First-principles data

We ran PBE0-D3(BJ)//ωB97X-D3(BJ) on gas-phase Rh(CO)⁺ production via e⁻ + Rh(CO)(N$_{2}$) → Rh(CO)⁺ + N$_{2}$ + 2e⁻ (remark: not checked against measurements) and found that its thermochemical threshold at 0 K is 8.67 eV.
When gaseous RhO(OH)2⁺ (triplet, cation of: dihydroxooxorhodium) is calculated with B2GP-PLYP-D3(BJ)//ωB97X-D3(BJ) (remark: the singlet is spin-contaminated, so the true gap is probably about twice this; a ground state's spin is unsure), the relative electronic energy of the singlet (triplet = 0) is 0.10 eV.
We ran PW6B95-D3(BJ)//ωB97X-D3(BJ) on the gas-phase reaction MoOF4 + Si(NH2)4 → MoO(NH2)F3 + SiF(NH2)3 (second reactant: a molecular model of an amino group; surface modeled: silicon nitride) (remark: not checked against measurements) and found that its enthalpy of activation at 298 K (singlet pathway, from separated reactants) is -12.9 kJ mol⁻¹.
When V_O defect in amorphous InGaZnO$_{4}$ with a low density of 5.24 g/cm³ (average of all samples) is calculated with HSE06 (relaxed in HSE06) + transition-state theory with r2SCAN prefactors (remark: a learned potential made the glass; not checked against measurements), the log10 of the effective defect diffusivity in cm²/s at 100 °C, Fermi level at the conduction band minimum, including trapping at charge 0 is -25.9, the log10 of the effective defect diffusivity in cm²/s at 200 °C, Fermi level at the conduction band minimum, including trapping at charge 0 is -20.6, the log10 of the effective defect diffusivity in cm²/s at 300 °C, Fermi level at the conduction band minimum, including trapping at charge 0 is -17.1 and the log10 of the effective defect diffusivity in cm²/s at 400 °C, Fermi level at the conduction band minimum, including trapping at charge 0 is -14.7.
We ran r2SCAN+rVV10 on MeSO3H adsorbed on TiN(111), with a full layer of O in the places of the next N (coverage 1.08 per nm², reacted: split into CH3SO3 (on Ti) and H (on O), 1 O-H bond opened) (remark: not checked against measurements; an idealized termination; other products may be lower) and found that its E$_{ads}$ for reactive adsorption from the gas phase (negative if exothermic) is -1.65 eV.
When gaseous FeI (name: iron monoiodide) is calculated with r2SCAN-D4//ωB97X-D3(BJ) (remark: not checked against measurements; probably a little low, as the bonds to iodine come out too short), the anion vertical detachment energy is 1.86 eV.
We ran TASK on substitutional W on an In site near the amorphous Al$_{2}$O$_{3}$/amorphous In$_{3}$GaZn$_{2}$O$_{8}$ interface (depth in a-In$_{3}$GaZn$_{2}$O$_{8}$ = 0.3 Å, relative to interface 1) (remark: one site in one model; shallow levels aren't counted) and found that its equilibrium trap charge state with E$_{F}$ at E$_{v}$ of a-In$_{3}$GaZn$_{2}$O$_{8}$ is 3 e and its stable charge state at the CBM of amorphous In$_{3}$GaZn$_{2}$O$_{8}$ is 1 e.
When missing O atom near the interface of amorphous HfO$_{2}$ with amorphous InGaZn$_{4}$O$_{7}$ (0.2 Å into the amorphous HfO2 from interface 1, total charge +1, reaction: H in the O vacancy → the vacancy + H on a nearby anion) is calculated with r²SCAN (remark: one path at one site in one model; the products have a lower arrangement; a lower spin state wasn't relaxed; only H's modes are counted; not checked against measurements), the ZPE correction to E$_{a}$,fwd with ordinary hydrogen (protium) is -0.071 eV, the ΔZPE of the forward barrier for D is -0.051 eV, the ΔZPE of the reverse barrier with hydrogen is -0.199 eV, the ZPE(transition state) − ZPE(final state) for deuterium is -0.140 eV, the ZPE correction to ΔE$_{rxn}$ with ordinary hydrogen (protium) is 0.127 eV and the change in reaction energy due to zero-point energy, deuterated is 0.090 eV.